Computed values

With r2SCAN meta-GGA, we obtain for K2TiO3 [Cmcm] a hole mass parallel to the c-axis of 1.0 mₑ and a b-axis hole effective mass of 3.1 mₑ. With r2SCAN meta-GGA, we obtain for ScIrCuSn [F-43m] a Sn 5s orbital occupancy per atom of 1.4, a centre of gravity of the occupied Sn 5s states with respect to the Fermi energy of -8.64 eV, a Sn 5p orbital occupancy per atom of 3.1 and a centre of gravity of the occupied Sn 5p states with respect to the Fermi energy of -3.98 eV.